Calculated properties

O3PbV (No. 99) by HSE06 => largest spin moment on one atom 0.718 μB
Ge3Si (No. 187), uniaxial strain ∥ [1-100]: -1% by PBEsol => mean transverse strain 0.222 %